Calculated properties

Task: estimate the r²SCAN result for Tb₂SeS (R3m).
Answer: volume per atom 22.8 Å³ per atom

Q: What does r²SCAN give for V₈B₈H (Pm) (spin-paired calculation)?
A: The calculated density is 5.64 g/cm³, the E_coh per atom is 6.07 eV atom⁻¹ and the density of states at the Fermi level is 0.289 per eV per atom.

Q: What does evGW0 from r2SCAN give for cesium hexafluorogermanate (Fm-3m)?
A: The minimum direct band gap (evGW0) is 12.01 eV.

Q: What does r²SCAN give for Zr₁₂Sn₂RuO₂₈(AsO₄) (I-42m)?
A: The magnetic moment is 0.00 Bohr magnetons per atom.

Q: What does PBEsol give for a (112) slab of Ir₄BeB₃ (I4/mcm)?
A: The surface energy σ is 1.85 J/m2.

Task: estimate the r²SCAN result for the (112) surface of Y2ThNi2 (Immm) (no spin).
Answer: work function Φ 3.27 eV

Task: estimate the r2SCAN+rVV10 result for the (110) surface of LiCd2AlTe4 (Pmn21).
Answer: semilocal ionisation potential IP = E_vac − EV 5.66 eV and E_vac − E_CBM (semilocal DFT) 3.54 eV

Task: estimate the r²SCAN result for Co₂Al₅ (P6₃/mmc).
Answer: shear modulus 95 GPa and Young's modulus (Y) 231 GPa

Task: estimate the r²SCAN result for Mg6CdO7 (R-3m).
Answer: theoretical lowest direct bandgap 3.19 eV

Task: estimate the r²SCAN result for B₁₅C₂₄N₁₃ (P-6).
Answer: shear modulus 98 GPa and Young's modulus (Y) 236 GPa

Q: What does HSE06 give for trirutile-type magnesium tantalate?
A: The formation energy from the elements is -2.97 eV atom⁻¹.

Task: estimate the r²SCAN result for Hf₂Zr₄Ru₅Pd₂Ag₂ (I4/mmm).
Answer: magnetic moment 0.00 Bohr magnetons per atom